DFT results

[MS-PBEl] SrMg2CrN4 [Pmn21], (110) surface, film thickness 8.8 Å: VBM depth below vacuum = 2.59 eV
[r2SCAN] CuAg3Zn2Ge2Se8 [C2]: ρ = 5.586 g/cm3, average nearest-neighbor distance ⟨d_NN⟩ = 2.446 Å, lattice parameter a = 7.992 Å, cell parameter along the b axis = 12.04 Å, length of lattice vector c = 7.998 Å, conventional unit cell angle β = 90.03 deg
[HSE06] BaRu2AsP [I4mm], Pb_As, 1 of 5 replaced: substitution energy E_sub = 2.36 eV
[vdW-DF-cx] NaZnCdInS4 [Cm]: electron effective mass = 0.18 m₀
[PBEsol] MgPt2In [I4/mmm], (100) surface, 8.3 Å film (remark: doubtful): N(E) within ~0.2 eV of E_F = 0.439 states/eV per atom
[HSE06] TaMoCo3Al7 [P1], Si_Al (next to 10 Al, 1 Mo and 1 Ta), 1 of 21 replaced: N(E) within ~0.4 eV of E_F = 0.412 states/eV per atom
[PBEsol] Ca3N2 [P-3m1], (11-20) surface, film thickness 11.5 Å: theoretical minimum direct energy gap = 0.868 eV [measured: bulk Ca3N2 (α, anti-bixbyite, Ia-3): band gap 1.55 eV]
[HSE06] Zr3V2C5 [C2/m], neutral Zr vacancy (site 2 of 2), 30-atom cell, from the pure elements (remark: doubtful: it includes the strain energy of another functional's geometry): formation energy E_f = 6.96 eV
[PBEsol] Cd6HgS5Se2 [R3m], V_S^× (site 2 of 5), 42-atom supercell: theoretical widest gap in the density of states around E_F = 0.237 eV, theoretical energy gap between occupied and unoccupied states = 0.237 eV
[WC] TlGeVCl6 [P312], H_i^×, 27-atom supercell, elemental reference states (remark: doubtful: it includes the strain energy of another functional's geometry): formation energy E_f = 0.92 eV
[PBEsol+DMFT] CrTiHfN3 [P3m1], (11-20) surface, 6.1 Å film (remark: not the ground state): largest local d moment surviving at long times in the paramagnet = 2.991 μB, largest instantaneous d-shell magnetic moment = 3.338 μB
[HSE06] RbLi2BiCl6 [R-3], (11-20) surface, film thickness 13.1 Å (remark: doubtful: the cells may differ in a second way, such as a distortion that only some of them made, so their differences needn't come from the stated change): theoretical minimum direct energy gap = 4.417 eV